Computed values

crystal & symmetry & method & calculated band-gap energy [eV] \\
\hline
GdYCu2O2Te2 & P4mm & DFT-HSE06 & 2.14 \\
Cu3InS4 & Pmn21 & DFT-HSE06 & 0.00 \\